Computed values

Calculations on KMgRhCl6 [P312] (lattice parameters set to RbMgRhCl6 values) with DFT-r2SCAN (remark: without LO-TO splitting) yield a highest zone-center phonon of 330 cm-1. Calculations on Li2ZnSiS2Se2 [C2] with DFT-HSE06 (remark: without LO-TO splitting) yield a highest zone-center phonon of 521 cm-1. Calculations on ZrSiO4 [I41/amd] (+1% biaxial strain in the (110) plane) with rigid-ion Morse (force field) yield an energy relative to the unstrained cell of 2.363 meV/atom and a mean in-plane stress, positive in tension of 3.423 GPa. Calculations on CsK2CeCl6 [R3] with DFT-r2SCAN yield a lowest optical phonon at the zone centre (negative if imaginary) of 40.78 cm⁻¹.